First-principles data

Formula, Symmetry, System, Method, Remark, Result
BaSrHf2O6, P4/mmm, -1% biaxial strain in the (001) plane, GLLB-SC, doubtful, orientationally averaged effective hole mass (harmonic average) 1.664 m0
Mg2Cd3SeTe4, Cm, +3% uniaxial strain along [010], PET-OMat-S (machine-learned potential), -, elastic strain energy 3.534 meV/atom; uniaxial normal stress (compression negative) 1.124 GPa
Rb₂Mg₂SbBi, P4mm, -, DFT (PBE), -, calculated VBM–CBM gap 0.7 eV
Sn₃GeSi₂N₈, Pm, -, DFT-LDA, -, calculated VBM–CBM gap 1.2 eV
NbSSe, P3̄m1, -, LAK, -, mean density of states in a window of roughly ±0.2 eV centred on EF 0.847 states/eV per atom
FePb₂TaO₆, Fm3̄m, -, DFT (PBEsol), -, E_form -1.8 eV per atom
ZrTiO₄, P2₁/m, (100) in-plane biaxial strain of -0.75%, DFT (PBE), -, elastic strain energy 1.322 meV/atom; direction-averaged in-plane stress σip (positive for tension) -2.439 GPa
HfTa, Cmmm, constrained to the HfZr lattice, DFT (PBE), -, mean nearest-neighbour (NN) spacing 3.099 Å; average Ta-site bond length (10 nearest neighbors) 3.123 Å